According to r²SCAN+rVV10 with HSE06 band edges, F-43m ZnSe(110) on Pbam Bi2Al4O9(100), fit 2 has a valence offset (film less substrate) of 1.56 eV and a conduction offset (film less substrate) of 0.0412 eV.
According to r²SCAN+rVV10, Sb(0001) on top of Li2O(111) (remark: this method failed a lab check: a work of adhesion's change between two substrates) has a work of separation of 0.280 J/m², a work of adhesion (at most twice the metal's surface energy) of 0.280 J/m² and a contact angle of 93.9 degrees.
According to r²SCAN+rVV10, Fm-3m Ag(110) on a P63/mmc InGaO3(11-20) substrate, lattice match 2 (remark: this method failed a lab check: work of separation) has a work of separation of 1.21 J/m².
According to r²SCAN+rVV10, I4/mmm NbGa3(001) on a Fm-3m TiN(100) substrate has a work of separation of 1.52 J/m², a shortest distance across of 2.13 Å and a contact potential of 1.57 eV.